- CaCuF4 (I4/mcm, tetragonal): constrained RPA (on PBEsol's bands without spin) ratio of the cost of moving an electron between two ions to its orbitals' spread by hopping 17.32, ratio U/W of the frontier d bands by constrained RPA 14.03, repulsion U in the frontier d bands by constrained RPA 5.9 eV